Calculated properties

B solute at the Σ9 (221)[1-10] STGB in fcc Cu, interstitial dopant, areal concentration 1.3×10¹⁸ m⁻² / r2SCAN + Landauer transport (remark: this method missed its lab check on pure metals' clean boundaries; may not be converged) / added area-specific resistance vs. the undoped boundary: 0.012 fΩ m² / area-normalized resistance: 0.261 fΩ m² / mean probability of electron backscattering at the interface: 23.0 % / area-normalised Landauer conductance, G/A: 0.8780 ×10¹⁵ S/m²